Simulation summary

1. ZrTiSe2Te2 [P2/m], sheet, 1 layer: rVV10 workfunction 5.12 eV
2. Y3Pd2Zn [P-3m1], (10-10) surface, 8.5 Å film: PBEsol workfunction 3.30 eV
3. (110) IrO4Ti surface [I4_1md, no. 109], t_film = 6.9 Å: PBEsol workfunction 6.44 eV
4. (10-11) Ga8Ni6Zn surface [R-3, no. 148], t_film = 11.1 Å: N12 workfunction 4.20 eV
5. Cu4As [I4/m], (110) surface, 12.3 Å film: PBEsol workfunction 4.19 eV
6. (101) Hf3Si2 surface [P4/mbm, no. 127], t_film = 9.6 Å: r2SCAN+SOC workfunction 3.71 eV
7. (11-20) AgPt2Sc4Zn surface [R-3m, no. 166], t_film = 7.0 Å: PBEsol workfunction 3.71 eV
8. Rh3Pt7 [C2/m], (100) surface, 20.6 Å film: SOGGA workfunction 4.94 eV
9. (11-20) Hf2Mg3 surface [R-3m, no. 166], t_film = 6.3 Å: HSE06 workfunction 3.27 eV
10. (100) Zn3Zr2 surface [P4/mbm, no. 127], t_film = 9.7 Å: r²SCAN workfunction 3.35 eV
11. (11-20) Be2Hf surface [P6/mmm, no. 191], t_film = 7.5 Å: LDA workfunction 4.44 eV
12. (110) In2PdZr surface [Cmcm, no. 63], t_film = 8.1 Å: LDA workfunction 3.74 eV